First-principles data

In2SnGeTe4 in P2/m, Bi-for-Te substitution (BiTe) (next to 2 Ge, 3 In and 1 Sn), 4.17% Bi by rev-vdW-DF2 => density of states within about 0.4 eV of the Fermi level 0.431 states/eV per atom
CaCoGa4 in Pmma, (001) surface, 20.3 Å film by HSE06 hybrid DFT => work function 3.16 eV